crystal, symmetry, case, experimental value, functional, remark, result
cubic F6K2Si, -, "ε = +3% along [111], all other strain components zero", -, MACE-MPA-0 (machine-learned potential), -, "energy relative to the unstrained cell 1.206 meV/atom; uniaxial stress, positive in tension 0.799 GPa"
C, "R-3m, No. 166", ε_biax = -1% in the (0001) plane, "unstrained C (diamond, Fd-3m): highest zone-centre phonon 1332 cm⁻¹ (single crystal, Raman)", rev-vdW-DF2, without LO-TO splitting, top optical phonon 1621 cm-1
PtSe2, -, "2D sheet, strained -0.75% along both in-plane axes", -, DFT-PBEsol, -, ionization energy 5.7 eV
B2C2La, "P4/mbm, No. 127", -, -, DFT-PBEsol, -, density of states within about 0.2 eV of the Fermi level 0.194 states/eV per atom
ordered InTe0.25Se0.625S0.125, -, 2D sheet, -, PBE+D3(BJ), -, electron affinity 4.2 eV
CoNi6Pd, "P4/mmm, No. 123", -, -, MACE-MPA-0 (machine-learned potential), -, shear modulus (Hill average) 95.12 GPa; Young's modulus (Hill average) 247.4 GPa; elastic constant C11 289.4 GPa; elastic constant C12 164.3 GPa; elastic constant C13 166.9 GPa; elastic constant C33 287.4 GPa
AsCaCdI, "Pmm2, No. 25", "ε_[001] = +1%, uniaxial", -, DFT-PBEsol, -, volume 37 Å³/atom
ordered InCl0.5I0.5, "Amm2, No. 38", ε_biax = +3.6% in the (001) plane, -, LDA (VWN), -, mean electron mass 0.29 m_e